With r²SCAN+U, we obtain for Sr3Ni2O6 in R-3c, rhombohedral (remark: the magnetic order is undecided) a largest atomic moment of 1.69 μB, a magnetisation of 0.17 T and a lead of parallel spins over the best other order of 0.0 meV per magnetic atom.
Calculations on Bi4CuSnIr7Se11 in R3 with r²SCAN+rVV10 yield a net magnetic moment of 0.00 μB/atom.
With r2SCAN, we obtain for Rb4SnO4 in P-43n, cubic a density of 4.45 g/cm³, an energy above competing phases of 24 meV/atom and a cohesive energy of 3.56 eV/atom.
Calculations on AlCr12Rh7O48 in R3, rhombohedral (gap: HSE06, wavelength: 589, thickness: 30) with r²SCAN+U with independent particles and HSE06's gap yield a spread of the onset of absorption between polarisations of 0.00 eV, an absorption coefficient at 589 nm of 0.00 per μm, a limiting solar efficiency of a film 30 nm thick of 11.5 % and an electronic permittivity by independent particles of 6.70.
With r²SCAN+rVV10, we obtain for Na2SbAsSe4 in C2 a density of 4.51 g/cm³, an energy above competing phases of 8 meV/atom and a cohesive energy of 3.05 eV/atom.
With r²SCAN+U, we obtain for Na3CaFe2(PO4)3 in C2/c, monoclinic a volume of 11.6 Å³/atom.
With HSE06, we obtain for Al2GeO5 in I4_1/amd, tetragonal a formation energy of -2.56 eV/atom.
With perturbation theory (r²SCAN), we obtain for Hf3Co2Cu2Sb4 in P-4m2 (temperature: 300, bands: hse06, carriers: electrons, doping: 19) an electronic permittivity, as AMSET was given it of 19.4.
With Meep, on r²SCAN, we obtain for PrTa2Si2C in P4/mmm, tetragonal a wire grid's extinction ratio at 365 nm of 34.4 dB and a wire grid's transmittance at 365 nm of 64 %.
Calculations on the (111) surface of BaAg2S2 in Pnma with r²SCAN+rVV10 yield a surface energy of 0.71 J/m2.
Calculations on ZrTaC2 in R-3m, rhombohedral with the Boltzmann equation for a metal (on r²SCAN's electron-phonon coupling, with PBEsol's spin-orbit correction) yield a mean free path of electrons at 300 K in r2SCAN, with any correction for spin-orbit coupling of 6.1 nm, a phonon-limited resistivity at 300 K of 17.75 μΩ cm, a resistivity at 300 K of a square wire 8 nm wide in r2SCAN, with any correction for spin-orbit coupling of 30.8 μΩ cm, a Drude lifetime of the electrons at 300 K in r2SCAN, with any correction for spin-orbit coupling of 7.2 fs, a ratio of the highest to the lowest resistivity by direction in r2SCAN, with any correction for spin-orbit coupling of 1.15 and a phonon-limited resistivity at 300 K along the best direction in r2SCAN, with any correction for spin-orbit coupling of 16.19 μΩ cm.
With r²SCAN+rVV10, we obtain for NaBiSe2 in P4_12_12, tetragonal a bulk modulus of 30 GPa.